Computed values

PBEsol gives the band of the Si-O stretch of OH bonded to Hf and Si (one mode per cell) at the reacting site after the step (O)2HfCl2* + H2O → (O)2HfCl(OH)* + HCl (earlier: HfCl4 binds at O-H and loses Cl as HCl, then the grafted group loses Cl as HCl to another O-H) on amorphous SiO2 surface carrying 4.1 × 10¹⁴ OH/cm² (cell covering 1.5 square nanometres) (remark: not checked against measurements; one small patch, and a learned potential made the glass; the product may have lower forms) an infrared intensity per cell for polarization perpendicular to the surface of 29 km/mol.